Within PET-OMat-S (machine-learned potential), tetragonal AlSc<sub>3</sub>Ru<sub>2</sub> (P4/mmm) is found to have a minimum optical phonon frequency ω<sub>min</sub> at the Γ point (imaginary modes negative) of 104.3 cm-1.